Simulation summary

Within r²SCAN+rVV10, the etch step (*Ge)(*GeH)(*Si)Si(OH) + H2O(g) → (*GeH)(*Si)Si(OH)2 + *GeH (H2O breaking the Si-Ge back bond) on Si$_{0.5}$Ge$_{0.5}$(100)-(2×1):H (one H per dimer atom) (reacting Si initially bonded to O (1.66 Å), Si (2.36 Å), Ge (2.40 Å) and Ge (2.47 Å), breaking the 2.40 Å bond, cell area 1.22 nm²) (remark: this method missed its lab check on barriers; one random arrangement of the alloy) is found to have a reaction barrier measured from the adsorbed initial state of 1.47 eV, a ΔE$_{TS}$ vs. isolated reactants of 0.95 eV and a ΔE‡_rev of 1.17 eV.

Within r²SCAN+rVV10, beryllium-doped HfO$_2$, monoclinic P21/c polymorph, 6.25% cation-site substitution, 3.12% of O sites vacant as compensation (no applied stress, one SQS realization with cell contents Hf$_{30}$Be$_2$O$_{62}$) (remark: not checked against measurements) is found to have a VRH bulk modulus of 200 GPa and a shear modulus (Voigt–Reuss–Hill average) of 94 GPa.

CCHCHCC adsorbed on Al/Ni-terminated NiAl(110) was studied in r²SCAN+rVV10//rev-vdW-DF2 (remark: the same calculation in rev-vdW-DF2 missed its lab check), where its formation energy w.r.t. CH$_4$(g) + H$_2$(g) equals 8.07 eV.

Within DFT-r2SCAN, interstitial H near the monoclinic HfO$_2$(001)/amorphous SiO$_2$ interface (1.6 Å into the amorphous SiO2 from interface 1, bonded to 1 O at charge +1, bonded to 1 Si at charge -1, Fermi level at the VBM of monoclinic HfO2, against H2 molecules) (remark: one site in one model; includes a wider rearrangement of the stack; the H stays a proton, with its electrons on the stack's own atoms; not checked against measurements) is found to have a ΔE$_f$, charge state 0 of 1.41 eV.

Within RPBE//rev-vdW-DF2, the conversion of adsorbed CH$_3$NCH$_2$ and adsorbed oxygen into adsorbed CH$_3$NCH and adsorbed OH on Mo(321) (remark: not checked against measurements) is found to have a ΔE$_r$ (each adsorbed species calculated separately) of 0.25 eV.

Within optB88-vdW//rev-vdW-DF2, CH$_3$C(C)CHC(C)CH$_3$ adsorbed on the Ru(0001) surface (remark: the same calculation in rev-vdW-DF2 missed its lab check) is found to have a formation energy w.r.t. CH$_4$(g) + H$_2$(g) of 4.79 eV.

Within HSE06 + one-dimensional multiphonon theory, interstitial molybdenum in 4H-SiC (space group P6$_3$mc) (total magnetic moment 1 μB for q = +1 and 0 μB for q = 0) (remark: other routes probably dominate; depends on where the coupling is taken; such values missed their lab check badly, and real capture can be far faster) is found to have an electron capture cross-section σ$_n$ at 300 K via direct multiphonon emission, defect charge q = +1 before capture of 2.9e-20 cm², an electron capture cross-section σ$_n$ at 150 K via direct multiphonon emission, defect charge q = +1 before capture of 3.2e-20 cm², an electron capture cross-section σ$_n$ at 450 K via direct multiphonon emission, defect charge q = +1 before capture of 4.2e-20 cm², an electron capture coefficient C$_n$ at 300 K by direct multiphonon capture, initial charge state +1 of 5.7e-13 cm³/s and an activation energy of the electron capture cross-section near 300 K, charge state +1 of 0.01 eV.

An In atom (bonded to 5 O; 3.51 Å from the defect) at an O vacancy holding one H (charge +1; as H on metal; the missing O was bonded to 3 In; nearest metals In at 1.8 Å, In at 2.1 Å, In at 3.5 Å, In at 3.6 Å and In at 3.6 Å) in amorphous In-Zn oxide (In:Zn = 2:1) was studied in HSE06 on r²SCAN geometries (remark: such values missed their lab check, which had only other elements; a learned potential made the glass; includes a lasting rearrangement of the glass), where its ¹¹⁵In NMR quadrupolar coupling parameter C_Q equals -202 MHz.

The reaction Al(C2H5)2* + F* + C2H6(g) → Al(C2H5)3* + HF(g) at a top Al atom (originally bonded to 2 O and 2 F) on amorphous Al2O3 with 7.2 F per nm² (1.11 nm² cell) was studied in RPBE//r²SCAN+rVV10 (remark: not checked against measurements; a state may be metastable; one patch of a glass that a learned potential made; the surface is metastable, as it has a lower form), where its ligand-uptake reaction energy equals 3.45 eV.

Al on Ge's site in diamond-cubic Ge (space group Fd-3m) (charge -1, no free-carrier scattering, 1e20 defects/cm³) was studied in HSE06 (partly with r²SCAN force constants) + T-matrix and Boltzmann transport (remark: the same calculation in r2SCAN missed its lab check on dopants that give free carriers), where its average phonon-defect scattering rate at 0.5 THz due to the mass difference only equals 0.0040 ns⁻¹, its average phonon-defect scattering rate at 1 THz due to the mass difference only equals 0.067 ns⁻¹, its average phonon-defect scattering rate at 1.5 THz due to the mass difference only equals 0.40 ns⁻¹, its average phonon-defect scattering rate at 2 THz due to the mass difference only equals 2.5 ns⁻¹, its average phonon-defect scattering rate at 3 THz due to the mass difference only equals 16 ns⁻¹ and its average phonon-defect scattering rate at 4 THz due to the mass difference only equals 23 ns⁻¹.

The reaction O-H* + SiMe(NMe2)3 → O-SiMe(NMe2)2* + HNMe2 (SiMe(NMe2)3 = tris(dimethylamino)(methyl)silane) on methylated amorphous SiO$_2$ as a model for SiOCH, with 2.8 Si–CH$_3$ nm⁻² and 1.4 OH nm⁻² (cell footprint 1.45 nm², gas pressure set to 10 Pa) was studied in transition-state theory on r²SCAN+rVV10 (remark: this method missed its lab check on sticking probabilities; one patch of a glass that a learned potential made; the slab may have a lower form), where its Arrhenius activation energy E$_a$ with the adsorbed state as initial state, T = 250 °C equals 0.67 eV, its log10 of the attempt frequency for reaction from the adsorbed state in s⁻¹ at 250 °C equals 10.6, its log10 of the surface reaction rate constant relative to the adsorbed state, k in s⁻¹, T = 250 °C equals 4.2, its decadic logarithm of the reverse reaction rate constant, k in s⁻¹, at 250 °C equals -2.3 and its log10 of the reaction probability at 250 °C equals -6.6.

the substitution step from [MoO$_2$(OH)$_2$(H$_2$O)] + C$_2$H$_4$O$_3$ to [MoO$_2$(C$_2$H$_3$O$_3$)(OH)(H$_2$O)] + H$_2$O in water (ligand, in any protonation state: glycolate) was studied in PBE0-D3(BJ)/SMD//B3LYP-D4 with 12 explicit outer waters (remark: not checked against measurements, and ωB97M-V/SMD's mean absolute error on binding constants is 1.8 log units), where its logarithm of the equilibrium constant (log_10 K) at 25 °C equals 5.9.

Within DFT-r2SCAN, interstitial H near the interface of SiO$_2$ with the polar 4H-SiC faces, (0001) and (000-1) (2.4 Å into the 4H-SiC from interface 2, the C face, (000-1), of 4H-SiC against SiO2, bonded to 1 C + 1 Si at charge +1, bonded to 1 C at charge -1) (remark: one site in one model; one charge is only metastable; the same calculation in HSE06 missed its lab check) is found to have a thermodynamic charge-state transition energy (+1/0) measured from the valence band top of 4H-SiC of -0.14 eV.

Within DFT-r2SCAN, substitutional rhodium on the hafnium site in monoclinic HfO$_2$ (space group P2$_1$/c) (spin-polarized, total moment 1 μB at charge state -2 and 0 μB at charge state -3, not the lowest-energy structure but a metastable one at charge state -3) (remark: a lower electronic state was found; the host also self-traps holes; such energies were too low in their lab check) is found to have an E$_{em}$ for hole capture at q = -3 (vertical, if radiative) of 1.96 eV.

The reaction Si-H + NH3 → Si-NH2 + H2 of one molecule with one Si-H bond in a-SiCN:H with 39 at.% H (modeled as Si$_{36}$N$_{22}$C$_{28}$H$_{54}$) (cleavage of one typical 1.47 Å bond between the attacked Si (bonded to 1 H, 3 N) and H (bonded to 1 Si)) was studied in r²SCAN on r²SCAN+rVV10 geometries (remark: not checked against measurements; the glass is a bond-switching model), where its encounter complex energy relative to the infinitely separated molecule and glass equals -0.26 eV.

a Ga dangling bond back-bonded to three As atoms near the Al$_2$O$_3$/In$_{0.5}$Ga$_{0.5}$As(110) interface (distance into In$_{0.5}$Ga$_{0.5}$As from interface 1: 1.1 Å (upper (110) face of In$_{0.5}$Ga$_{0.5}$As, Al$_2$O$_3$ overlayer)) was studied in DFT-HSE06 (remark: one site in one model; one charge is only metastable; a charge may be bound only by the small cell; this method failed its lab check on Si and SiC; includes rebonding), where its total mass-weighted displacement, +1/-1 equals 13.6 amu^½ Å.